Simulation summary

Compound & Space group & Case & Theory & Remark & Mean inverse phonon lifetime at 2 THz from defect-induced force-constant changes alone [ns⁻¹] & Mean inverse phonon lifetime at 3 THz from defect-induced force-constant changes alone [ns⁻¹] & Mean inverse phonon lifetime at 4 THz from defect-induced force-constant changes alone [ns⁻¹] & Mean inverse phonon lifetime at 6 THz from defect-induced force-constant changes alone [ns⁻¹] & Mean inverse phonon lifetime at 8 THz from defect-induced force-constant changes alone [ns⁻¹] & Mean inverse phonon lifetime at 12 THz from defect-induced force-constant changes alone [ns⁻¹] \\
\hline
3C-CSi & F$\bar{4}$3m & Mg$_{\mathrm{Si}}$ center, charge state -2, free-carrier scattering neglected, defect concentration 1 × 10²⁰ cm⁻³ & r2SCAN + T-matrix and Boltzmann transport & this method missed its lab check on dopants that give free carriers; the defect's scattering is probably a little low & 0.063 & 0.32 & 1.2 & 18 & 130 & 62 \\